First-principles data

Formula; Symmetry; Functional; Volume per atom [Å3/atom]
V₂Pt₃; I4/mmm; vdW-DF3-opt2; 14
CaMgTl₂Cl₆; R-3; r²SCAN; 27